DFT results

reaction Ru(EtCp)2* → Ru(EtCp)* + (EtCp)* on Ru/Si-terminated CsCl-type RuSi(110)
functional: rev-vdW-DF2
remark: this method missed its lab check; the saddle is mainly another motion than the bond's breaking
transition-state energy relative to the adsorbed reactant: 2.07 eV
transition-state energy relative to the gas-phase reactant: 1.16 eV

amorphous In-Ga-Zn oxide (In:Ga:Zn = 2:1:2), O vacancy (charge +1; the missing O was bonded to 2 In and 1 Zn; nearest metals In at 2.0 Å, In at 2.1 Å, Zn at 2.3 Å, Zn at 2.9 Å and Ga at 3.6 Å)
functional: DFT-r2SCAN
remark: not checked against measurements; a learned potential made the glass; it may ionize in a larger cell; this form is never the stable one in HSE06
root-mean-square width of the entire electron spin resonance spectrum arising from indium, gallium and hydrogen hyperfine interactions: 198.8 mT
overall ESR hyperfine broadening from In, Ga and H nuclei (standard deviation σ, single dominant nucleus excluded): 75.6 mT
effective fraction of the ~160-atom cell over which the spin is delocalised (participation ratio): 0.100

the gas-phase dissociation SnF4(OMe2)⁺ (in loosely held pieces) → SnF4 + Me2O⁺
functional: ωB97M-V//ωB97X-D3(BJ)
remark: not checked against measurements
0 K dissociation energy: 0.27 eV

a Si vacancy near the interface of SiO2 on Si(001) under 1.5% biaxial tension, 7.6 Å into the Si from interface 1, at a site bonded to 4 Si
functional: DFT-r2SCAN
remark: one site in one model; the same calculation in HSE06 missed its lab check
thermodynamic charge-state transition energy (0/-1) from the top of the silicon valence band: 0.30 eV

Sb in place of one W atom 1.5 Å below the W(100) surface
functional: r2SCAN+rVV10 on rescaled rev-vdW-DF2 geometries
remark: the same calculation in rev-vdW-DF2 missed its lab check on pure metals
ΔE_sub (Sb from SbH3(g) − 3/2 H2(g), W to W(s)): 0.47 eV
E_seg (vs. equivalent site 4.6 Å deep, negative when this site is preferred): -0.69 eV

Rh_6/hydroxylated α-Al2O3(0001) with 15.3 μ-OH per nm², most stable three-dimensional or standing geometry
functional: r2SCAN+rVV10
minimum Rh-Rh interatomic distance in the cluster: 2.49 Å
nearest-neighbour distance to surface H: 2.22 Å
total Bader charge of the cluster: 0.03 e
Hirshfeld-partitioned net spin moment on the supported cluster: 9.8 μB
cluster/support interaction energy with the isolated cluster kept at its adsorbed geometry (positive for attraction): 2.52 eV

4-layer stack of InSe in AbbA BccB CaaC AbbA stacking, atomic planes listed from the bottom, A/B/C for anions and a/b/c for cations
functional: rev-vdW-DF2 with spin-orbit coupling
remark: not checked against measurements
valence band edge E_v relative to the upper vacuum level (at fractional position 0.15 along the line from Γ to K): -5.609 eV
VBM weight on layer 1 from the bottom: 15 %
VBM weight on layer 2 from the bottom: 34 %
VBM weight on layer 3 from the bottom: 35 %
VBM weight on layer 4 from the bottom: 16 %
Γ-valley conduction band edge E_c relative to the vacuum level on the upper side: -5.033 eV

clean monoclinic HfO2(-111) surface, C atom (in C6H18HfN3; bonded to 3 H and N; one of 6 alike) of the adsorbed product of the step Hf(NMe2)4 → Hf(NMe2)3* + NMe2*, adsorbed at a surface density of 0.76 × 10¹⁴ per cm²
functional: PBEsol ΔSCF on r2SCAN+rVV10 geometries
remark: not checked against measurements; the product may have lower forms
C 1s core-electron binding energy shift (ΔCEBE) relative to C coordinated by 3 H and one N in the free TDMAH molecule: 0.01 eV

bare Si(001)-2×1, band of the symmetric Si-Cl stretch of Cl bonded to Si (mixed with the skeletal bend at SiH bonded to C and two Cl; one mode per cell) at the reacting site after the step SiH2Cl2(g) → SiHCl2* + H* (at the two atoms of one dimer (bare Si and bare C)), simulation cell of 2.4 nm²
functional: DFT-PBEsol
remark: the product may have lower forms
harmonic wavenumber: 494 1/cm

the aqueous cleavage of the Si-O bond of Si(OH)2F-OH by F⁻, 3 further explicit waters, etchant at 1 mol/L, associative path
functional: DLPNO-CCSD(T)/CBS//B3LYP-D4 plus ωB97M-V/SMD solvation
remark: this method missed its lab check
Gibbs free energy of the reactant complex relative to the separated reactants at 25 °C: 10.1 kJ/mol
activation free energy from the separated reactants to the first transition state (Si–F bond formation) at 25 °C: 22.9 kJ/mol
ΔG(INT) vs. separated reactants (adduct, 25 °C): -1.6 kJ/mol
G(TS2) − G(separated reactants) for Si–O bond breaking with H transfer at 25 °C: 77.7 kJ/mol
ΔG of the product complex vs. separated reactants (25 °C): -0.7 kJ/mol

O(2×2)/Ru(0001) surface with hcp-site O at 1/4 ML coverage, surface Ru atom (bonded to H, O and 9 Ru; 1.1 Å below the adsorbate-free surface's top heavy atom) beside reacted GeH4 (split into GeH3 (on Ru) and H (on Ru)), adsorbed at a surface density of 0.99 × 10¹⁴ per cm²
functional: PBEsol ΔSCF on r2SCAN+rVV10 geometries
remark: its lab check passed, but had no case like this; other products may be lower
binding energy of the Ru 3d5/2 photoemission line (zero at the Fermi level, calibrated using one measured line): 280.03 eV
XPS chemical shift of Ru 3d5/2 from the substrate component: 0.04 eV

(Be, Sb) co-doped anatase TiO2 (1 Be_Ti + 2 Sb_Ti in 8 f.u.), most stable ordering identified (P1), optimized at zero stress, undistorted anatase axes labeled so that a ≤ b, single-domain state at 0 K and fixed strain
functional: r2SCAN+rVV10 with PBEsol's Born charges and ε∞
remark: this method missed its lab check
directionally averaged static relative permittivity ε_r: 26.2
static dielectric constant along a: 23.1
static permittivity ε_b: 39.7
static relative permittivity along the c axis: 15.7

cubic GaP, point defect Mg_Ga, charge state -1, free-carrier scattering neglected, defect concentration 1 × 10²⁰ cm⁻³, T = 300 K, RTA
functional: r2SCAN + T-matrix and Boltzmann transport
remark: this method missed its lab check on dopants that give free carriers; the defect's scattering is probably a little low
phonon frequency at 50% cumulative lattice thermal conductivity: 1.8 THz
mean free path below which phonons carry 50% of the heat: 580 nm

wurtzite AlN with Mg on 16.7% of the cation sites and Ti on 16.7% of the cation sites, (0001) film at +1% biaxial strain, one quasi-random Al32Mg8Ti8N48 cell, single domain
functional: DFT-PBEsol
remark: the same calculation in r2SCAN+rVV10 missed its lab check
piezoelectric strain coefficient d33,f of a clamped thin film, normal to the film plane: 11.53 pm/V

O2 on clean Ge(100)-p(2×2) with buckled dimers, undissociated, 0.78 molecules/nm²
functional: rev-vdW-DF2//r2SCAN+rVV10
remark: the same calculation in r2SCAN+rVV10 missed its lab check; at best metastable, as a reacted form is lower in r2SCAN+rVV10
binding energy to the surface (negative if bound): -1.62 eV

non-polar orthorhombic (Pbcn) HfO2 with Ca on 6.25% of the cation sites and Mo on 6.25% of the cation sites, stress-free, one quasi-random Hf28Ca2Mo2O64 cell
functional: r2SCAN+rVV10
remark: not checked against measurements
smallest pseudocubic lattice constant: 4.919 Å
middle pseudocubic lattice parameter: 5.199 Å
longest pseudocubic lattice constant: 5.705 Å

Cu(111) (clean surface), reaction AlMe2(OiPr) → C5H12AlO* + H* (by C-H scission; AlMe2(OiPr) = isopropoxodimethylaluminium) at a full inhibitor layer of butanethiol (bound by BuSH → C4H9S* + ½ H2; 6.1 per nm²), supercell area of 1.48 nm²
functional: rev-vdW-DF2//r2SCAN+rVV10
remark: not checked against measurements; a surface atom is drawn up, over an unknown barrier; from a constrained structure, not a true saddle
apparent activation energy relative to the separated reactants: 2.82 eV
activation barrier from the adsorbed state: 3.17 eV
change in transition-state energy on inhibition, inhibited minus uninhibited, most favourable site on each surface: 3.17 eV

perovskite polymorph of CaTiO3, (110) film clamped to the lattice of SrRuO3, space group Pna21, pseudocubic axes a ≤ b, single domain at 0 K and fixed strain
functional: r2SCAN+rVV10 with PBEsol's Born charges and ε∞
remark: this method missed its lab check; the cell is polar, so this may be a frozen ferroelectric's response; r2SCAN+rVV10 overestimates undoped CaTiO3's permittivity
smallest principal static dielectric constant ε_s,min: 56.4
middle eigenvalue of the static dielectric tensor: 176
largest eigenvalue of the static dielectric tensor: 226

non-crystalline In–Ga–Zn oxide with [In]:[Ga]:[Zn] = 5:1:3, O atom (bonded to 3 In; 3.34 Å from the defect) at an O vacancy (charge 0; the missing O was bonded to 4 In; nearest metals In at 1.7 Å, In at 1.9 Å, In at 2.1 Å, In at 2.6 Å and Zn at 3.2 Å)
functional: LAK on r2SCAN geometries
remark: such values missed their lab check; a learned potential made the glass; it may ionize in a larger cell
¹⁷O quadrupolar coupling constant C_Q: 3.76 MHz

ferroelectric orthorhombic (Pca2_1) HfO2 with 6.25% uncompensated oxygen vacancies (per O site), Hf32O60 cell relaxed to zero stress, P reversal in 32 f.u., lowest-energy path obtained with no constraints imposed
functional: DFT-r2SCAN
remark: not checked against measurements; may be too low; a path that begins at a vacancy wasn't tried
switching barrier E_b: 56.0 meV per formula unit

inverse spinel Zn2SnO4 [P4122], point defect Al_i
functional: DFT-HSE06
remark: the guest may have taken a host atom's site; this charge state isn't settled
distance between Al and its nearest neighbor O in the +3 charge state: 1.89 Å

gas-phase dissociative electron attachment e⁻ + ZrCl3(NHMe) → ZrCl2(NHMe) + Cl⁻
functional: r2SCAN-D4//ωB97X-D3(BJ)
remark: not checked against measurements
0 K thermochemical threshold energy: 1.44 eV

non-crystalline In–Ga–Zn oxide with [In]:[Ga]:[Zn] = 3:1:1, In atom (bonded to 6 O; 3.74 Å from the defect) at an O vacancy holding two H (charge 0; as two H on metals; the missing O was bonded to 2 In and 2 Zn; nearest metals Zn at 1.9 Å, In at 2.2 Å, Zn at 2.5 Å, In at 2.5 Å and Zn at 3.0 Å)
functional: HSE06 on r2SCAN geometries
remark: such values missed their lab check, which had only other elements; a learned potential made the glass
¹¹⁵In quadrupolar coupling constant C_Q: 188 MHz

wurtzite AlN [P63mc], interstitial Fe, charge +1, 3 unpaired electrons, no free-carrier scattering, 1e20 defects/cm³
functional: PBEsol (partly with r2SCAN force constants) + T-matrix and Boltzmann transport
remark: the same calculation in r2SCAN missed its lab check on dopants that give free carriers; the defect's scattering is probably a little low; leaves out scattering by the defect's spin or reorientation
in-plane (⊥ c) lattice thermal conductivity at room temperature: 133 W m-1 K-1
κ_L ∥ c at room temperature: 125 W m-1 K-1